Calculated properties

compound & functional & remark & result \\
\hline
bilayer with W0.25Mo0.75S2 on top of tungsten disulfide & HSE06 with r2SCAN's spin-orbit shift & - & calculated band gap Eg of WS2 2.04 eV; calculated band gap Eg of W0.25Mo0.75S2 2.06 eV \\
bilayer with magnesium bromide on top of bismuth selenide & HSE06 with r2SCAN's spin-orbit shift & - & calculated band gap Eg of Bi2Se3 0.915 eV; calculated band gap Eg of MgBr2 5.90 eV \\
bilayer with PtSeTe on top of zirconium nitride chloride & HSE06 with r2SCAN's spin-orbit shift & - & calculated band gap Eg of ZrNCl 2.88 eV; calculated band gap Eg of PtSeTe 1.13 eV \\
bilayer with cadmium chloride on top of ZrSeS & HSE06 with r2SCAN's spin-orbit shift & - & calculated band gap Eg of ZrSeS 1.38 eV; calculated band gap Eg of CdCl2 5.39 eV \\
SnS on PtTe2 & HSE06 with r2SCAN's spin-orbit shift & - & calculated band gap Eg of PtTe2 0.646 eV; calculated band gap Eg of SnS 2.13 eV \\
bilayer with cadmium chloride on top of hafnium trisulfide & HSE06 with r2SCAN's spin-orbit shift & - & calculated band gap Eg of HfS3 1.94 eV; calculated band gap Eg of CdCl2 5.39 eV \\
bilayer with molybdenum disulfide on top of bismuth oxybromide & HSE06 with r2SCAN's spin-orbit shift & - & calculated band gap Eg of BiOBr 3.08 eV; calculated band gap Eg of MoS2 2.07 eV \\
bilayer with In2Se3-oct on top of platinum dioxide & HSE06 with r2SCAN's spin-orbit shift & - & calculated band gap Eg of PtO2 3.43 eV; calculated band gap Eg of In2Se3-oct 1.50 eV \\
bilayer with W0.25Mo0.75Te2 on top of MoTeSe & HSE06 with r2SCAN's spin-orbit shift & - & calculated band gap Eg of MoTeSe 1.59 eV; calculated band gap Eg of W0.25Mo0.75Te2 1.33 eV \\
MgI2 on PdS2 & HSE06 with r2SCAN's spin-orbit shift & - & calculated band gap Eg of PdS2 2.21 eV; calculated band gap Eg of MgI2 4.25 eV \\
bilayer with MgAl2Se4 on top of molybdenum diselenide & HSE06 with r2SCAN's spin-orbit shift & - & calculated band gap Eg of MoSe2 1.79 eV; calculated band gap Eg of MgAl2Se4 2.10 eV \\
WSeTe on PtO2 & HSE06 with r2SCAN's spin-orbit shift & unreliable, as it has next to no gap & calculated band gap Eg of PtO2 3.43 eV; calculated band gap Eg of WSeTe 1.49 eV \\
CdBr2 on Mo0.5W0.5S2 & HSE06 with r2SCAN's spin-orbit shift & - & calculated band gap Eg of Mo0.5W0.5S2 2.05 eV; calculated band gap Eg of CdBr2 4.38 eV \\
BN on HfS2 & HSE06 with r2SCAN's spin-orbit shift & - & calculated band gap Eg of HfS2 2.01 eV; calculated band gap Eg of BN 5.65 eV \\
SrFI on HfSe3 & HSE06 with r2SCAN's spin-orbit shift & - & calculated band gap Eg of HfSe3 1.05 eV; calculated band gap Eg of SrFI 5.42 eV \\
WTeSe on WSeTe & HSE06 with r2SCAN's spin-orbit shift & - & calculated band gap Eg of WSeTe 1.49 eV; calculated band gap Eg of WTeSe 1.49 eV \\